Compound  Space group  System  Method  Remark  Result
H atom elimination from AlH<sub>2</sub>Cl upon gas-phase electron capture to leave the AlHCl⁻ anion  -  -  ωB97M-V//ωB97X-D3(BJ)  not checked against measurements  thermochemical threshold E<sub>th</sub>(0 K) 1.96 eV
hexagonal Co (cobalt)  P6<sub>3</sub>/mmc  (0001) cleavage through a layer of substitutional Fe on Co sites, 1 Fe per 4 primitive in-plane unit cells (planar density 4.78 × 10¹⁴ cm⁻²), electrically neutral cell, fracture plane between layers 1.98 Å apart, Fe inside the crystal before fracture  PBEsol  -  Fe Bader charge 0.22 e; d<sub>min</sub>(Fe-Co) 2.46 angstrom; Fe magnetic moment 2.44 μB; elongation along the sheet normal 0.04 angstrom
the aqueous cleavage of the Si-O bond of SiH-O at a corner of the cage Si4O6, whose other corners bear H (a cluster model of hydrogen silsesquioxane) by water (helped by H3PO4)  -  3 further explicit waters, etchant at 1 mol/L, associative path  ωB97M-V/SMD//B3LYP-D4  this method missed its lab check  ΔG(INT3, adduct) vs. separated reactants at 25 °C 36.5 kJ mol⁻¹; Gibbs energy of the fourth transition state relative to the separated reactants (Si-O breaks and 3 H transfers, 25 °C) 52.6 kJ/mol; ΔG of the product complex vs. separated reactants (25 °C) -51.3 kJ mol⁻¹
I-adsorbed NiSi(010) (0.9 atoms/nm² on the bare surface, Pnma setting with b shortest)  -  reaction 1/2 I2(g) → I(surface), surface area of 1.13 nm² per cell  r2SCAN+rVV10  not checked against measurements; the starting surface has a lower form  coverage-averaged reaction energy, 0 → this coverage -1.82 eV
near-interface N dangling bond back-bonded to two Si for Si<sub>2</sub>N<sub>2</sub>O on Si(001)  -  0.9 Å into the amorphous Si2N2O from interface 1, total charge 0, reaction: N• + H2 → N-H + H  LC-ωPBE + transition-state theory with a kT/h prefactor  one path at one site in one model; the dangling bond's spin starts on another atom; the released atom ends up bonded, not free; an end point may not be fully relaxed; more than one step, with one saddle converged; not checked against measurements  log10 of the ZPE-corrected forward rate constant in s⁻¹ at 125 °C 0.1; log10 of the ZPE-corrected forward rate constant in s⁻¹ at 400 °C 5.5
Cu(111) (clean surface)  -  S atom (in O2S; bonded to 2 O) of reacted SO2Cl2 (split into O2S (on Cu) and 2 × Cl (on Cu)), areal coverage of 1.14 per square nanometer  RPBE ΔSCF on r2SCAN+rVV10 geometries  not checked against measurements; other products may be lower  S 2p3/2 core-level shift relative to S bonded to 2 O and 2 Cl in gas-phase SO<sub>2</sub>Cl<sub>2</sub> after adding the work function of the adsorbate-free surface -7.24 eV
Al interstitial in hydrogenated amorphous silicon carbonitride (a-SiCN:H, 39 at.% H)  -  E<sub>F</sub> at midgap  HSE06 on r2SCAN geometries  not checked against measurements; the glass is a bond-switching model  charge state with the lowest formation energy 1 e
amorphous InGaZnO<sub>4</sub>  -  Zn atom (bonded to 4 O; 3.24 Å from the defect) at an O vacancy (charge 0; the missing O was bonded to 2 In, 1 Ga and 1 Zn; nearest metals In at 2.0 Å, In at 2.1 Å, Ga at 2.4 Å, Zn at 2.4 Å and In at 3.2 Å)  LAK on r2SCAN geometries  such values missed their lab check; a learned potential made the glass  C_Q(⁶⁷Zn) 19.3 MHz
amorphous In-Ga-Zn oxide (In:Ga:Zn = 1:3:2)  -  O atom (bonded to 2 In and 2 Ga; 3.91 Å from the defect) at an O vacancy holding one H (charge -1; as H on metal; the missing O was bonded to 1 In, 1 Ga and 1 Zn; nearest metals Zn at 1.5 Å, Ga at 1.6 Å, In at 2.4 Å, Ga at 3.1 Å and Zn at 3.3 Å)  HSE06 on r2SCAN geometries  such values missed their lab check; a learned potential made the glass; the structure isn't a minimum in HSE06; metals trap two of the electrons, and in HSE06 such forms are almost never as stable as charge +1  ¹⁷O quadrupole coupling constant (C_Q) 3.79 MHz
alpha-Al2O3  R-3c  C on O's site, charge 0, spin 1, about C2 symmetry, nucleus: Al with 5 O at 1.83 to 2.06 Å and 1 C at 2.09 Å, 2.09 Å from the atom with the most spin, mean of 2 alike  DD-PBE0 on HSE06 geometries  the isotropic part lacks core polarization  isotropic component of the aluminum-27 hyperfine interaction 38.1 MHz; ²⁷Al anisotropic hyperfine constant b (A∥ = a + 2b) 6.46 MHz
polar orthorhombic (Pca21) HfO<sub>2</sub> with Ce on 12.5% of the cation sites  -  zero stress, one Hf<sub>28</sub>Ce<sub>4</sub>O<sub>64</sub> SQS supercell, coherent switching, oxygen moving across the cation planes, Pbcm pathway  LDA  the same calculation in r2SCAN+rVV10 missed its lab check; real films switch at far lower fields  homogeneous-switching coercive field from the path's steepest slope, forward 17.4 MV/cm; backward-switching intrinsic E<sub>c</sub>, from the steepest gradient of the energy–polarization path 17.0 MV/cm
slab model of the orthorhombic Pca21 HfO<sub>2</sub> (001) surface (free-standing, 3 cation layers)  -  polarization along c, 1 OH⁻ adsorbed on the positive surface and 1 H⁺ on the negative surface per 26 Å² cell  r2SCAN+rVV10  not checked against measurements  mean cation–O bond length for 2-coordinate O on the negatively polarized surface 2.00 angstrom; Bader charge averaged over O atoms bound to 2 cations on the face with negative polarization charge -1.25 e; mean cation–O bond length for 3-coordinate O on the negatively polarized surface 2.15 angstrom; Bader charge averaged over O atoms bound to 3 cations on the face with negative polarization charge -1.34 e; mean cation–O bond length for 4-coordinate O on the negatively polarized surface 2.14 angstrom; Bader charge averaged over O atoms bound to 4 cations on the face with negative polarization charge -1.32 e
silicon-I  -  boron-manganese pair (B<sub>Si</sub>–Mn<sub>i</sub>), charge 0, spin 2, about Cs symmetry, nucleus: Si with 1 B at 2.08 Å and 3 Si at 2.39 Å, 4.32 Å from the atom with the most spin  PBEsol on HSE06 geometries  -  net unpaired spin inside the atomic Voronoi polyhedron 0.019 electrons
(2×2)-O_hcp/Ru(0001) at θ_O = 0.25  -  Cl atom (in Cl2Ge; bonded to Ge, and to Ru of the surface) of reacted GeCl4 (split into Cl2Ge (on O and Ru) and 2 × Cl (on Ru)), areal coverage of 0.99 per square nanometer  r2SCAN ΔSCF on r2SCAN+rVV10 geometries  its lab check passed, but had no case like this; other products may be lower  Fermi-referenced Cl 2p3/2 XPS binding energy calibrated to a single measured peak 198.17 eV
α-quartz silica  P3<sub>2</sub>21  silicon-site magnesium (MgSi), total magnetic moment 1 μB for q = +1 and 0 μB for q = 0  DD-r2SCAN  it has rearranged away from the named sites; the same atoms are lower as another defect; such values missed their lab check  E<sub>em</sub> for electron capture at q = +1 (vertical, if radiative) 5.79 eV; E<sub>abs</sub> for electron photoemission to the conduction band from q = 0 (vertical) 9.24 eV; vertical PL energy, valence band hole captured by the defect at q = 0 1.34 eV; vertical optical ionization energy, hole to the valence band, initial charge state +1 4.79 eV
Sc-doped m-HfO<sub>2</sub> (P21/c), 6.25 cat% Sc, with 1.56% compensating O vacancies  -  ε<sub>xx</sub> = ε<sub>yy</sub> = 0% referred to the polar phase's (111) plane, this phase's own lowest-energy orientation, one SQS realization, Hf<sub>30</sub>Sc<sub>2</sub>O<sub>63</sub>  r2SCAN+rVV10  not checked against measurements; the monoclinic phase is strongly distorted  pseudocubic lattice parameter, shortest axis 5.049 angstrom; intermediate pseudocubic lattice constant 5.160 angstrom; largest of the three pseudocubic cell lengths 5.374 angstrom